First-principles data

According to HSE06, Cs3Pr2ScSe6 (C2/m) (remark: 4f levels left out) has a computed least direct gap of 2.84 eV. According to r2SCAN+rVV10, SrCI (C2/m) has a computed least direct gap of 3.21 eV and a computed band gap with spin-orbit coupling of 2.85 eV. At the r2SCAN+rVV10 level, Na3Ca2UTe6 (C2/m) shows a computed least direct gap of 1.08 eV and a computed band gap with spin-orbit coupling of 0.97 eV. At the HSE06 level, CaLaAgFeO6 (P1) shows a computed least direct gap of 1.06 eV. According to HSE06, HfGeTe3 (Pnma) has a computed least direct gap of 0.55 eV, a computed band gap with spin-orbit coupling of 0.35 eV and a computed least direct gap with spin-orbit coupling of 0.35 eV. According to HSE06, C4H14I6N2Pb (P21/c) has a computed least direct gap of 2.82 eV, a computed band gap with spin-orbit coupling of 1.99 eV and a computed least direct gap with spin-orbit coupling of 1.99 eV. According to HSE06, ordered CuGa0.5Al0.5Se2 (I-42m) has a computed least direct gap of 1.37 eV and a computed band gap with spin-orbit coupling of 1.34 eV. Measurements on CuGa0.5Al0.5Se2 (alloy) find a band gap of 2.21 eV (single crystal, 10 K, from A exciton series, wavelength-modulated reflectivity). At the HSE06 level, V(PO4)F (P-1) shows a computed least direct gap of 2.47 eV.